Calculated properties

With r²SCAN, we obtain for a neutral Sb-site vacancy (next to 2 Sc and 4 Y) in Sc₃Y₅Sb₈ [R3̄m] (calculated in a cell of 32 atoms) a calculated HOMO-LUMO gap of 0.000 eV.
With vdW-DF2, we obtain for a neutral In vacancy (site 4 of 7) in In7As5Sb2 [Cm] (42-atom cell) a calculated HOMO-LUMO gap of 0.000 eV.
With PBEsol, we obtain for Fe substituting for Ge in In₂NiGeO₆ [R3] (substituted fraction x = 1/4) (remark: doubtful: the cell isn't fully relaxed) a calculated HOMO-LUMO gap of 0.000 eV.
Calculations on Ru substituting for Al in rhombohedral LaAlO3 [R-3c] (1 in 8) with HSE06 yield a calculated HOMO-LUMO gap of 2.182 eV, a total spin magnetic moment of the cell of 1 Bohr magnetons and a max. atomic spin moment m_s of 0.812 Bohr magnetons.
With HSE06, we obtain for a neutral N-site vacancy (next to 4 Ta) in Ta₂MgN₄ [Cmcm] (calculated in a cell of 42 atoms) a calculated HOMO-LUMO gap of 0.000 eV.
Calculations on N substituting for O (site 1 of 4) in K2ZnSi2O6 [C2221] (1 in 24) with HSE06 yield a calculated HOMO-LUMO gap of 2.919 eV, a total spin magnetic moment of the cell of 1 Bohr magnetons and a max. atomic spin moment m_s of 0.598 Bohr magnetons.
Calculations on Mg substituting for Ga (site 3 of 7) in Ga₇P₄As₂Sb [R3m] (substituted fraction x = 1/21) with SG4 yield a calculated HOMO-LUMO gap of 0.000 eV.
With HSE06+D3(BJ), we obtain for a neutral Pt-site vacancy (site 1 of 3) in Pt₃TiSSe₇ [Cm] (calculated in a cell of 24 atoms) a calculated HOMO-LUMO gap of 0.037 eV.
With DD-RSH-CAM, we obtain for Cd substituting for Na (site 2 of 2) in InYNa₂I₆ [R3] (substituted fraction x = 1/6) a calculated HOMO-LUMO gap of 1.735 eV, a total spin magnetic moment of the cell of 1 Bohr magnetons and a max. atomic spin moment m_s of 0.514 Bohr magnetons.
Calculations on Cu substituting for Si in 3C-SiC [F-43m] (1 in 27) with PBEsol yield a calculated HOMO-LUMO gap of 0.000 eV.
With GAM, we obtain for Sb substituting for Te (site 2 of 6) in Hg₇SeTe₆ [Cm] (substituted fraction x = 1/18) a calculated HOMO-LUMO gap of 0.000 eV.
Calculations on Mn substituting for Ti (3-fold site) in AlTi₄N₃ [P6₃/mmc] (dopant: Mn, 12.5%) with PBEsol (remark: doubtful: the moment doesn't fit the electron count, so bands are partly filled on this k-mesh) yield a calculated HOMO-LUMO gap of 0.000 eV.